θ-TaN(0001), with a full layer of NH in the places of the next N, band of the bend of NH bonded to three Ta (mixed with the symmetric Ta-N stretch of NH bonded to three Ta; the 2nd highest in wavenumber of 3 such; 10 modes per cell), slab model with a cell area of 0.9 nm²
functional: r2SCAN+rVV10
remark: such values missed their lab check in r2SCAN+rVV10; an idealized termination
harmonic wavenumber of the lowest mode in the band: 717 cm⁻¹
highest harmonic frequency in the band: 729 cm⁻¹

clean Ru(0001) surface, band of the antisymmetric deformation of CH3 bonded to Ru and Si (mixed with the antisymmetric deformation of CH3 bonded to Si; the higher in wavenumber of 2 such; 2 modes per cell) at the reacting site after the step SiHMe3 → SiMe3* + H*, slab model with a cell area of 1.0 nm²
functional: r2SCAN+rVV10
remark: such values missed their lab check in r2SCAN+rVV10; the product may have lower forms
harmonic wavenumber of the lowest mode in the band: 1421 cm⁻¹
highest harmonic frequency in the band: 1436 cm⁻¹

α-cristobalite SiO2(101) with a single-silanol density of 4.9 nm⁻², band of the antisymmetric C-H stretch of CH3 bonded to N (the lower in wavenumber of 2 such; 5 modes per cell) at the reacting site after the step O-SiMe3* + ZrCp(NMe2)3 → O-Zr(C5H5)(NMe2)2* + SiMe3(NMe2) (earlier: SiMe3(NMe2) binds at O-H and loses NMe2 as HNMe2), slab model with a cell area of 1.6 nm²
functional: r2SCAN+rVV10
remark: such values missed their lab check in r2SCAN+rVV10; the product may have lower forms
harmonic wavenumber of the lowest mode in the band: 2990 cm⁻¹
highest harmonic frequency in the band: 3024 cm⁻¹

bare MgO(100), band of the umbrella of CH3 bonded to Si (2 modes per cell) at the reacting site after the step SiMe3(NMe2) → SiMe3* + NMe2*, 1.4 nm² cell
functional: r2SCAN+rVV10
remark: such values missed their lab check in r2SCAN+rVV10; the product may have lower forms
harmonic wavenumber of the lowest mode in the band: 1265 cm⁻¹
highest harmonic frequency in the band: 1271 cm⁻¹

Si(100)-(2×1), with one H on each dimer atom, band of the rock of CH3 bonded to C (mixed with the skeletal bend at C bonded to two C and O; 8 modes per cell) at the reacting site after the step Si-H* + Ir(acac)3 → Si-Ir(acac)2* + Hacac, 1.2 nm² cell
functional: r2SCAN+rVV10
remark: the product may have lower forms
harmonic wavenumber of the lowest mode in the band: 1023 cm⁻¹
highest harmonic frequency in the band: 1046 cm⁻¹

amorphous HfO2 surface with 6.7 OH groups per nm², band of the Hf-Cl stretch of Cl bonded to Hf (mixed with the antisymmetric Hf-O stretch of OH bonded to two Hf; 2 modes per cell) at the reacting site before the step O-HfCl3* + H2O → O-HfCl2(OH)* + HCl (earlier: HfCl4 binds at O-H and loses Cl as HCl), slab model with a cell area of 1.2 nm²
functional: r2SCAN+rVV10
remark: such values missed their lab check in r2SCAN+rVV10; one small patch, and a learned potential made the glass; less sure, as it couples to atoms that were held
harmonic wavenumber of the lowest mode in the band: 367 cm⁻¹
highest harmonic frequency in the band: 374 cm⁻¹

bare InAs(110), band of the umbrella of CH3 bonded to N (mixed with the antisymmetric deformation of CH3 bonded to Si; 2 modes per cell) at the reacting site after the step SiMe3(NMe2) → SiMe3* + NMe2*, 1.6 nm² cell
functional: r2SCAN+rVV10
remark: the product may have lower forms
harmonic wavenumber of the lowest mode in the band: 1416 cm⁻¹
highest harmonic frequency in the band: 1441 cm⁻¹
harmonic infrared absorption frequency for surface-normal polarisation: 1436 cm⁻¹
ν̃_harm for in-plane polarised light: 1424 cm⁻¹

amorphous InGaZnO4 surface with 6.9 OH groups per nm², band of the antisymmetric C-H stretch of CH3 bonded to Si (6 modes per cell) at the reacting site after the step O-H* + SiMe3(NMe2) → O-SiMe3* + HNMe2, slab model with a cell area of 1.2 nm²
functional: r2SCAN+rVV10
remark: such values missed their lab check in r2SCAN+rVV10; one small patch, and a learned potential made the glass; the product may have lower forms
harmonic wavenumber of the lowest mode in the band: 3061 cm⁻¹
highest harmonic frequency in the band: 3099 cm⁻¹

Ge(100)-(2×1), with one OH and one H on each dimer, and every OH on the same side of the row, band of the rock of CH3 bonded to N (mixed with the N-C stretch of CH2 bonded to C and N; rock of CH3 bonded to C; the higher in wavenumber of 2 such; 3 modes per cell) at the reacting site after the step O-H* + Hf(NEtMe)4 → O-Hf(NEtMe)3* + HNEtMe, 1.3 nm² cell
functional: r2SCAN+rVV10
remark: the product may have lower forms
harmonic wavenumber of the lowest mode in the band: 1230 cm⁻¹
highest harmonic frequency in the band: 1255 cm⁻¹